First-principles data

r2SCAN+rVV10 predicts that Sr2SnTe4 (Ama2, #40) has a bulk modulus of 25 GPa.
DFT (r2SCAN) predicts that Lu7Pt16Cu8Be (Cm, #8) has a bulk modulus of 152 GPa.
DFT (r2SCAN) gives ordered RuGe0.5Si0.5 (P2_1, #4) a bulk modulus of 203 GPa.
DFT (r2SCAN) gives Li2MgNi2CuAs3 (Amm2) a bulk modulus of 95 GPa.